- interstitial W inside the layer in free-standing monolayer WSe2 (2H) under 2% biaxial compression: dielectric-dependent range-separated hybrid r²SCAN (remark: the same atoms are lower as another defect; such values missed their lab check) donor level (0/+1) above E_v 0.47 eV, donor level (0/+1) below E_c 2.20 eV, charge-state transition energy E(+1/0) on the absolute vacuum scale -5.23 eV, acceptor level (-1/0) above E_v 2.39 eV, acceptor level (-1/0) below E_c 0.27 eV, charge-state transition energy E(0/-1) on the absolute vacuum scale -3.31 eV
- (111) face of germanium capped with chlorine atoms, reaction SiH3(g) + Cl* → SiH3Cl(g) (abstraction by a radical) at a surface Ge atom, 1.25 nm² surface cell: RPBE//r²SCAN+rVV10 (remark: not checked against measurements; its electronic state is in doubt) reaction energy excluding product desorption (separated reactants to adsorbed products) -1.26 eV, E_des of the gaseous product -0.09 eV
- clean ruthenium (0001) surface, 1-hexyne adsorbed, 1.01 nm² surface unit cell, gas-phase pressure of 10 Pa: transition-state theory on optB88-vdW//r²SCAN+rVV10 (remark: not checked against measurements) log₁₀ of the equilibrium fractional surface coverage of the undissociated molecule at 250 °C, reactions excluded 0.0
- Si(110) covered with adsorbed hydrogen, reaction GeH3SiH3(g) + H* → SiH3* + GeH4(g) (exchange with a surface group; the molecule's Si atom gives one of its own H atoms to the leaving group, and takes the surface's) at a surface Si atom, 1.25 nm² supercell: transition-state theory on HSE06-D3(BJ)//r²SCAN+rVV10 (remark: not checked against measurements) decadic logarithm of the rate of passage over the barrier (s⁻¹ per empty site) starting from gas at 1 Torr and 400 °C -9.8, decadic logarithm of the rate of passage over the barrier (s⁻¹ per empty site) starting from gas at 1 Torr and 600 °C -6.8, decadic logarithm of the rate of passage over the barrier (s⁻¹ per empty site) starting from gas at 1 Torr and 800 °C -5.0, decadic logarithm of the rate of passage over the barrier (s⁻¹ per empty site) starting from gas at 1 Torr and 1000 °C -3.6, log10 of the rate constant (s⁻¹) for reaction from the adsorbed state at 400 °C -1.9, log10 of the rate constant (s⁻¹) for reaction from the adsorbed state at 600 °C 1.4
- glassy InGaZnO₄, Zn atom (bonded to 5 O; to 4 O without the defect; 2.32 Å from the defect) at interstitial H (charge +1; as a hydroxyl; nearest metals Zn at 2.3 Å, Zn at 2.3 Å, Zn at 2.5 Å, In at 2.6 Å and Ga at 2.9 Å): HSE06 on r²SCAN geometries (remark: such values missed their lab check; a learned potential made the glass) zinc-67 quadrupolar coupling C_Q -18.4 MHz
- otherwise H-covered Si(001)-2×1, reaction SiH2Cl2(g) → SiH2Cl* + Cl* (dissociative adsorption; SiH2Cl goes to the Si atom and Cl to the Ga atom) at the two atoms of one dimer (bare Si and bare Ga), 2.36 nm² cell: HSE06-D3(BJ)//r²SCAN+rVV10 with a ωB97M-V cluster correction (remark: not checked against measurements) adsorption energy before reaction (negative if bound) -0.53 eV, reaction energy ΔE, separated reactants → product -1.04 eV
- the reaction C2H2* → CHC* + H* on Rh(111) precovered with 4.0 CH3C per nm², 1.01 nm² cell: rev-vdW-DF2 (remark: this method missed its lab check on clean surfaces' barriers; any barrier to entering the layer is left out) apparent activation barrier, referenced to the gas-phase reactant -1.72 eV
- ZrNiGa (P-62m), r2SCAN structure: HSE06 ρ₀λ product along a (constant mean free path approximation) 244 ×10⁻¹⁶ Ω m², c-axis ρ₀λ figure of merit in the constant-mean-free-path approximation 9.03 ×10⁻¹⁶ Ω m², resistivity scaling figure of merit ρλ (constant-λ approximation, from orientation-averaged σ) 25.2 ×10⁻¹⁶ Ω m²